{"compound": "NiCo", "space_group": "P-3m1", "method": "DFT (r2SCAN)", "ΔHf [eV/atom]": 0.0}
{"compound": "C15H19NO3", "space_group": "P21", "method": "r²SCAN+rVV10", "ΔHf [eV/atom]": -0.2}
{"compound": "Zr2NbZn6", "space_group": "P6/mmm", "method": "DFT (r2SCAN)", "ΔHf [eV/atom]": -0.2}
{"compound": "C₅H₃ClCuN₂O₂", "space_group": "Pc", "method": "r²SCAN+rVV10", "ΔHf [eV/atom]": -0.3}